DFT results

When S2 Sn2 Sr1 Te1 in C2, No. 5 is calculated with PBEsol (remark: doubtful: the cell and its end members may not have kept one structure), the SrSn2Te3–SrSn2S3 mixing energy (Immm endmembers as reference) is 36.10 meV/atom. We ran PBEsol on S5 Sn4 Sr2 Te1 in C2, No. 5 (remark: doubtful: the cell and its end members may not have kept one structure) and found that its SrSn2Te3–SrSn2S3 mixing energy (Immm endmembers as reference) is 22.93 meV/atom.